Calculated properties

formula & space group & case & theory & remark & isotropic ⁶⁹Ga hyperfine coupling a [MHz] & axial ⁶⁹Ga hyperfine coupling b (A∥ = a + 2b) [MHz] \\
\hline
wurtzite GaN & P63mc & Sc on Ga's site next to interstitial F, charge 0, spin 1/2, about Cs symmetry, nucleus: Ga with 4 N at 1.95 to 1.96 Å, 2.7 Å from the atom with the most spin & PBEsol on HSE06 geometries & this charge is never the stable one; the isotropic part lacks core polarization & -12.8 & 0.86 \\